PBEsol on r2SCAN geometries predicts that Os diffusion via vacancies in orthorhombic zirconium silicide (ZrSi2) (Cmcm, #63) (substitutional on the Zr site, bound to V_Zr, lattice parameters c < a < b) (remark: not checked against measurements; an upper bound; activation energies built on it missed their lab check) has a migration barrier within the (010) plane of 3.52 eV and a highest transition-state energy among the impurity hops, referenced to the ground-state impurity–vacancy complex of 2.20 eV.

RPBE gives diffusion of the pair of substitutional B and a vacancy on Si sites in bulk MnP-type NiSi (remark: not checked against measurements) a migration energy of 0.78 eV.

optB86b-vdW on r2SCAN geometries predicts that Pt diffusion via vacancies in hexagonal tungsten carbide (WC) (P-6m2, #187) (substitutional on the W site, paired with V_W) (remark: not checked against measurements; activation energies built on it missed their lab check) has a migration barrier within the (001) plane of 4.10 eV, an upper bound on the barrier to 3D long-range migration, E_m of 4.43 eV and a highest transition-state energy among the impurity hops, referenced to the ground-state impurity–vacancy complex of 3.59 eV.

optB86b-vdW on r2SCAN geometries gives K migration by the vacancy mechanism in Ni3Si (Pm-3m) (on Ni's site, paired with a vacancy of Ni) (remark: not checked against measurements; activation energies built on it missed their lab check) an activation energy for migration in three dimensions of 2.08 eV and a highest transition-state energy among the impurity hops, referenced to the ground-state impurity–vacancy complex of 2.08 eV.